{"compound": "zinc-blende GaAs", "system": "complex formed by a Se-for-As substitution and interstitial H, ground-state configuration in each charge state", "method": "HSE06 hybrid DFT", "remark": "the pair may not be bound", "change in formation energy at a hydrostatic volume change of -1.5% (charge +2, Fermi level at the valence band top) [meV]": 126, "change in formation energy at a hydrostatic volume change of +1.5% (charge +2, Fermi level at the valence band top) [meV]": -122, "change in formation energy at -2% biaxial strain in the (001) plane in the most favourable orientation (charge +2, Fermi level at the valence band top) [meV]": 336, "change in formation energy at +2% biaxial strain in the (001) plane in the most favourable orientation (charge +2, Fermi level at the valence band top) [meV]": 76, "change in formation energy at -1% strain under uniaxial stress along [110] in the most favourable orientation (charge +2, Fermi level at the valence band top) [meV]": 150, "change in formation energy at +1% strain under uniaxial stress along [110] in the most favourable orientation (charge +2, Fermi level at the valence band top) [meV]": 4}
{"compound": "α-Ge", "system": "complex formed by a substitutional Ga dopant and interstitial H, ground-state configuration in each charge state", "method": "r2SCAN meta-GGA", "relaxation volume (charge 0) [Å³]": 11.0, "slope of the formation energy with tensile biaxial strain in the (001) plane (charge 0) [meV/%]": -64, "slope of the formation energy with tensile strain under uniaxial stress along [110] (charge 0, minimum over orientations) [meV/%]": -41, "slope of the formation energy with tensile strain under uniaxial stress along [110] (charge 0, maximum over orientations) [meV/%]": -22}